First-principles data

Crystal	Symmetry	Theory	Remark	E_mix (ref. V2CoNiSi2 and V2CoNiGe2, both P-4m2) [meV/atom]
ordered V2CoNiSi0.5Ge1.5	Fmm2	r²SCAN	doubtful: it includes the strain energy of another functional's geometry	-1.366